Simulation summary

| compound | case | functional | remark | height of Si above the clean surface's top atoms [Å] | distance from Si to the nearest Cu [Å] | Bader charge of Si [e] |
|---|---|---|---|---|---|---|
| interstitial Si in the Cu(100) subsurface | energetically most favourable site 2.15–4.3 Å into the slab, at 1.7 Si atoms per square nanometre | rev-vdW-DF2 | metastable, as a structure with a displaced host atom lies over 1 eV lower | -4.04 | 2.11 | 0.59 |